low-density a-InGaZnO4 (ρ = 5.53 g/cm³), O atom (bonded to 2 In and 2 Ga at 1.88 to 2.24 Å), defect-free, melt-quenched sample 8 by HSE06 on r²SCAN geometries (remark: such values missed their lab check; a learned potential made the glass) => oxygen-17 quadrupolar coupling C_Q 2.54 MHz